Calculated properties

| Formula | Symmetry | Case | Theory | Remark | Result |
|---|---|---|---|---|---|
| adatom of H on the Se face on free-standing monolayer MoSSe (Janus 2H) | - | - | r2SCAN+rVV10 + spin-orbit coupling | the same atoms are lower as another defect; such values missed their lab check | (+1/0) charge transition level above the VBM 0.59 eV; donor ionization energy (+1/0) 1.01 eV; vacuum-referenced (+1/0) charge transition level -5.23 eV; acceptor ionization energy (0/−1) 1.49 eV; (0/−1) charge transition level below the CBM 0.11 eV; vacuum-referenced (0/-1) charge transition level -4.33 eV |
| K_ad on free-standing ML GaS | - | - | r2SCAN+rVV10 + spin-orbit coupling | a carrier spreads over the cell; such values missed their lab check | (+1/0) charge transition level above the VBM 2.40 eV; donor ionization energy (+1/0) 0.40 eV; vacuum-referenced (+1/0) charge transition level -4.09 eV; acceptor ionization energy (0/−1) 2.71 eV; (0/−1) charge transition level below the CBM 0.09 eV; vacuum-referenced (0/-1) charge transition level -3.78 eV |
| normal spinel magnesium aluminium oxide | - | Co-for-Mg substitution | HSE06 | less sure for a partly filled d or f shell; a charge may not be stable; the host's gap may be too narrow; this method missed its lab check | (+2/+1) charge transition level above the VBM 0.27 eV; (+2/+1) charge transition level below the CBM 6.91 eV |
| interstitial C inside the layer in free-standing monolayer 1T-HfS2 | - | - | dielectric-dependent range-separated hybrid r2SCAN | the same atoms are lower as another defect; such values missed their lab check | acceptor ionization energy (0/−1) 2.85 eV; (0/−1) charge transition level below the CBM 0.20 eV; vacuum-referenced (0/-1) charge transition level -4.64 eV; (+2/0) charge transition level above the VBM 1.16 eV; (+2/0) charge transition level below the CBM 1.89 eV; vacuum-referenced (+2/0) charge transition level -6.33 eV |
| B on N's site beside a vacancy of N in free-standing monolayer h-BN | - | - | dielectric-dependent range-separated hybrid r2SCAN | such values missed their lab check | (+1/0) charge transition level above the VBM 2.36 eV; vacuum-referenced (+1/0) charge transition level -5.49 eV; acceptor ionization energy (0/−1) 5.33 eV; vacuum-referenced (0/-1) charge transition level -2.52 eV |
| cristobalite-like germanium(IV) selenide | I-42d, tetragonal | Cr-for-Ge substitution | HSE06 | less sure for a partly filled d or f shell; the host's gap may be too narrow; this method missed its lab check | acceptor ionization energy (0/−1) 0.94 eV; (0/−1) charge transition level below the CBM 1.54 eV; (−1/−2) charge transition level above the VBM 1.89 eV; (−1/−2) charge transition level below the CBM 0.58 eV |
| 4H-carborundum | - | La-for-C substitution, Wyckoff 2b site, 4-fold coordinated by Si, mean neighbour distance 1.88 Å | HSE06 | less sure for a partly filled d or f shell; a charge may not be stable; an unsure finite-size correction; the host's gap may be too narrow; not checked against measurements | (+5/+3) charge transition level above the VBM 0.25 eV; (+5/+3) charge transition level below the CBM 2.88 eV |
| β-gallium sesquioxide | C2/m, monoclinic | As-for-O substitution, on O bonded to 3 Ga at 1.87 Å on average, magnetization 1 μB per cell at charge +2 and 0 μB per cell at charge +1, not the lowest-energy form at charge +2 | r2SCAN | one charge is never the lowest (negative U); this method missed its lab check | (+2/+1) charge transition level above the VBM 0.49 eV; (+2/+1) charge transition level below the CBM 2.53 eV |
| quartz-type germanium(IV) oxide | - | Fe-for-Ge substitution | DD-RSH-CAM | less sure for a partly filled d or f shell; the carriers may be the host's own; a charge may not be stable; the host's gap may be too wide; this method missed its lab check | (+2/+1) charge transition level above the VBM 1.82 eV; (+2/+1) charge transition level below the CBM 6.85 eV |
| free-standing ML MoSi2N4 with Mo incorporated on an interior N lattice site | - | - | r2SCAN+rVV10 + spin-orbit coupling | such values missed their lab check | (−1/−2) charge transition level above the VBM 2.58 eV; (−1/−2) charge transition level below the CBM -0.68 eV; vacuum-referenced (-1/-2) charge transition level -2.89 eV |
| orthorhombic lead(II) zirconate | - | Ca-for-Pb substitution, at the 4h position with 8 O nearest neighbours, average bond length 2.73 Å | HSE06 | the host's gap is unsure; the carriers may be the host's own | (+2/0) charge transition level above the VBM 0.44 eV; (+2/0) charge transition level below the CBM 3.45 eV |
| Fe_Se in free-standing monolayer 2H-MoSe2 | - | - | r2SCAN+rVV10 | such values missed their lab check | (+1/0) charge transition level above the VBM 0.49 eV; donor ionization energy (+1/0) 1.08 eV; vacuum-referenced (+1/0) charge transition level -5.09 eV; acceptor ionization energy (0/−1) 1.37 eV; (0/−1) charge transition level below the CBM 0.20 eV; vacuum-referenced (0/-1) charge transition level -4.21 eV |